First-principles data

crystal & system & method & remark & core-level C 1s binding energy (from the vacuum level of the adsorbate-free surface, calibrated to one measured line) [eV] \\
\hline
hydroxylated ($\bar{1}$11) surface of monoclinic HfO$_{2}$ with 2.3 terminal and 2.3 bridging OH groups per nm² & C atom (bonded to 3 H and C; one of 6 alike) of intact adsorbed Mo(NtBu)2(NMe2)2, coverage 0.57 per nm² & HSE06 ΔSCF on r²SCAN+rVV10 geometries & its lab check passed, but had no case like this & 289.84 \\
(101) face of alpha-cristobalite SiO$_{2}$ carrying 4.9 hydroxyls per square nanometre as single silanols & C atom (bonded to H, 2 C and Sc; C-C 1.42 to 1.43 Å, C-Sc 2.44 Å) of intact adsorbed Sc(MeCp)3, coverage 0.61 per nm² & r²SCAN ΔSCF on r²SCAN+rVV10 geometries & its lab check passed, but had no case like this; partly dissociated, with a bond stretched by over 18% & 288.33 \\